First-principles data

compound & system & method & remark & result \\
\hline
SiO$_{2}$(101) (α-cristobalite, 4.9 single silanols/nm²) & gain peak (mostly the O-H stretch of OH bonded to Si) in the infrared difference spectrum (after less before, reacting groups only, field normal to the surface, 20 cm-1 line width) of the step Hf-O-H* + TiCl4 → Hf-O-TiCl3* + HCl (earlier: HfCl4 binds at O-H and loses Cl as HCl, then H2O replaces the grafted group's Cl with OH, releasing HCl (three times)), 1.6 nm² cell & r2SCAN+rVV10 & such values missed their lab check in r2SCAN+rVV10; the product may have lower forms & harmonic frequency 3827 cm-1 \\
β-Si3N4(0001) with 6.0 NH2 and 6.0 NH per nm² & band of the symmetric B-H stretch of BH2 bonded to B and N (2 modes per cell) at the reacting site after the step N-H* + B2H6 → N-B2H5* + H2, 1.5 nm² cell & DFT (PBEsol) & such values missed their lab check in r2SCAN+rVV10; the product may have lower forms & ω$_{harm}$ (intensity-weighted mean) 2456 cm-1 \\
bare Ru(0001) & band of the skeletal bend at C bonded to Ni, O and Ru (mixed with the skeletal bend at Ni bonded to three C and three Ru; skeletal bend at Ru bonded to C, Ni and 9 Ru; the higher in wavenumber of 2 such; 2 modes per cell) at the reacting site after the step Ni(CO)4 → Ni(CO)3* + CO*, 1.0 nm² cell & r2SCAN+rVV10 & such values missed their lab check in r2SCAN+rVV10; the product may have lower forms & ω$_{harm}$ (intensity-weighted mean) 423 cm-1 \\
amorphous InGaZnO4 with 6.9 OH per nm² & band of the bend of OH bonded to Al, Ga and In (the higher in wavenumber of 2 such; one mode per cell) at the reacting site after the step O-H* + O-AlMe2* → (O)2AlMe* + CH4 (earlier: AlMe3 monomer binds at O-H and loses Me as CH4), 1.2 nm² cell & r2SCAN+rVV10 & such values missed their lab check in r2SCAN+rVV10; one small patch, and a learned potential made the glass; noisy force constants; the product may have lower forms & harmonic frequency 1161 cm-1; harmonic wavenumber with deuterium substituted for hydrogen 851 cm-1 \\
clean Si(001)-2×1, with its top two layers of Ge & gain peak (mostly the As-H stretch of AsH2 bonded to Ge) in the infrared difference spectrum (after less before, reacting groups only, field normal to the surface, 20 cm-1 line width) of the step AsH3(g) → AsH2* + H* (at the two atoms of one dimer (bare Ge and bare Ge)), 2.4 nm² cell & r2SCAN+rVV10 & the product may have lower forms & harmonic frequency 2146 cm-1 \\
hydroxyl-terminated monoclinic HfO$_{2}$(-111) with 2.3 terminal and 2.3 bridged OH per nm² & band of the bend of OH bonded to two Hf (mixed with the Hf-O stretch of OH bonded to Hf; the 5th highest in wavenumber of 7 such; one mode per cell) at the reacting site before the step O-H* + O-Hf(OH)3* → (O)2Hf(OH)2* + H2O (earlier: HfCl4 binds at O-H and loses Cl as HCl, then H2O replaces the grafted group's Cl with OH, releasing HCl (three times)), 1.3 nm² cell & DFT (PBEsol) & such values missed their lab check in r2SCAN+rVV10 & harmonic frequency 687 cm-1 \\